DFT-PBEsol predicts that Nb₂O₆Ta [#136] has a lowest ω_opt(Γ) (< 0 if imaginary) of -49.22 1/cm.
hybrid DFT (HSE06) predicts that Ag₅Au₆In(001) surface [#71] (12.2 Å film) has a workfunction of 4.43 eV.
PET-MAD-S 1.6 (machine-learned potential) predicts that Al₃La₃Si [#44] has a cell volume per atom of 26.5 Å³ per atom.
hybrid DFT (HSE06) gives Ga₂GePd₈(010) surface [#71] (10.5 Å film) a density of electronic states g(E) within roughly 0.2 eV on either side of the Fermi level of 0.287 states/eV per atom.
EV93 predicts that a neutral rhodium-on-germanium antisite (site 1 of 2) in BaCaGe₂Rh₂ [#99] (24-atom cell) has a density of electronic states g(E) within roughly 0.4 eV on either side of the Fermi level of 0.519 states/eV per atom.
hybrid DFT (HSE06) gives a phosphorus-for-bismuth substitution in BaBi₂Zn₂ [#139] (25% P) (remark: doubtful) a density of electronic states g(E) within roughly 0.4 eV on either side of the Fermi level of 0.219 states/eV per atom.
DFT (r2SCAN) predicts that BaGa2Si2 [Cmcm] has an enthalpy of formation of -0.38 eV/atom.
r²SCAN+rVV10 gives an iridium-for-cobalt substitution in Ni2In-type CoGeMn (1 in 12) a density of electronic states g(E) within roughly 0.4 eV on either side of the Fermi level of 0.465 states/eV per atom, a spin polarization P close to the Fermi level of -7.98 %, a net spin magnetic moment per cell of 51.55 μB and a maximum local spin moment of 3.667 μB.